Computed values

Q: What does DFT-r2SCAN give for an Ir-for-Rh substitution in NbRhCu₄ in F4̄3m (1 in 4)?
A: The electronic density of states near the Fermi level (within about 0.4 eV) is 0.358 states/eV per atom.

Task: estimate the DFT-PBEsol result for neutral antisite Mg on the Pd sublattice (site 1 of 3) in Ba₂MgPd₄In₃ in P4̄m2 (30-atom cell).
Answer: electronic density of states near the Fermi level (within about 0.4 eV) 0.573 states/eV per atom

Task: estimate the DFT-r2SCAN result for the (010) facet of HfPd₈Al₂ in Immm (10.3 Å film).
Answer: calculated energy band gap 0.00 eV

Task: estimate the PBEsol+DMFT result for Co2CdSi in Cmmm.
Answer: calculated energy band gap 0.00 eV

Q: What does PBEsol+DMFT give for the (112̄0) facet of Ti₃VCN₃ in R3m (4.4 Å film)?
A: The largest long-lived d-shell local moment in the paramagnetic state is 0.263 μ_B, the largest instantaneous d-shell moment m_inst is 1.785 μ_B and the quasiparticle mass enhancement factor m*/mb is 1.215.

Task: estimate the DFT-r2SCAN result for Ni5SnSe2 in I4/mmm (remark: doubtful: it includes the strain energy of another functional's geometry).
Answer: formation energy per atom -0.27 eV atom⁻¹

Task: estimate the DFT-HSE06 result for NbMo₂N₃ in P6₃22 (remark: doubtful).
Answer: enthalpy of mixing ΔH_mix from the P63/mmc end members MoN and NbN -8.625 meV/atom

Task: estimate the r²SCAN+SOC result for a La-for-Sr substitution (site 1 of 2) in Sr₂CuO₂ClBr in I4mm (1 in 10).
Answer: ΔE_sub -1.66 eV

Task: estimate the DFT-r2SCAN result for a neutral S-site vacancy (site 6 of 10) in V₃S₅ in P1 (32-atom cell, V-rich) (remark: doubtful).
Answer: E_f 0.57 eV

Q: What does DFT-PBEsol give for the (110) facet of Co₂NiAg in P4mm (7.3 Å film)?
A: The net magnetic moment μ is 1.01 μB per atom.

Q: What does DFT-HSE06 give for the (100) facet of HfMo₂Ga₂ in P4/mbm (10.3 Å film)?
A: The calculated energy band gap is 0.00 eV.

Q: What does r²SCAN+D3(BJ)-ATM+SOC give for ordered Cd₀.₅Hg₀.₅Se in Cm (remark: doubtful: it includes the strain energy of another functional's geometry)?
A: The formation energy per atom is -0.50 eV atom⁻¹.

Task: estimate the PET-OMat-S (machine-learned potential) result for Sc₃HfZr₂Ir₆ in Cmmm.
Answer: vt (polycrystal) 2.213 km s⁻¹ and Debye temperature (elastic) 285.0 K

Task: estimate the DFT-PBEsol result for IrCo₂Pt in R3̄m.
Answer: net magnetic moment μ 0.95 μB per atom

Task: estimate the DFT-PBEsol result for Co₂CuPtNi₃ in P1̄.
Answer: average distance d_avg from Cu to the 12 nearest atoms 2.510 Å

Task: estimate the HSE12s result for an Y-for-Sc substitution in LaScAl₂ in Fm3̄m (1 in 8).
Answer: electronic density of states near the Fermi level (within about 0.4 eV) 0.369 states/eV per atom

Task: estimate the DFT-PBEsol result for In substituting for Si in Ge5Si in P21 (1 in 4).
Answer: calculated energy gap between occupied and unoccupied states 0.000 eV

Task: estimate the DFT-PBEsol result for IrPdNi₂Si₂ in P4mm.
Answer: K0 239 GPa

Q: What does DFT-PBEsol give for CuAlBr4 in C2?
A: The onset of the high-absorption region (α ≥ 10/μm) is 3.696 eV, the reflectivity at 589 nm is 13.05 %, the refractive index at 589 nm is 2.131, the 589 nm extinction coefficient is 0.000, the refractive index at 193 nm is 2.626 and the 193 nm extinction coefficient is 0.790.

Q: What does DFT-r2SCAN give for a neutral Li interstitial in K₂Li₂PbO₄ in C2/m (27-atom cell)?
A: The calculated widest gap in the density of states around EF is 2.030 eV and the calculated energy gap between occupied and unoccupied states is 0.000 eV.

Q: What does DFT (LDA) give for Ta3Au2 in I4/mmm (remark: doubtful: it includes the strain energy of another functional's geometry)?
A: The formation energy per atom is -0.17 eV atom⁻¹.

Q: What does r²SCAN+D3(BJ) give for NbFeSe₂ in P2₁/c?
A: The formation energy per atom is -0.63 eV atom⁻¹.

Q: What does mTASK give for the (100) surface of MgCd2S2Se in Imm2 (10.4 Å film)?
A: The calculated Eg^dir is 3.625 eV.

Task: estimate the DFT-HSE06 result for Pb substituting for Sc in thortveitite-type Sc2Ge2O7 in C2/m (1 in 6).
Answer: unit-cell edge length a 6.659 Å, b 8.760 Å, lattice constant c 4.913 Å, mean dopant-site bond length (CN = 6) 2.385 Å and ΔV/V (per-atom volumes) 2.099 %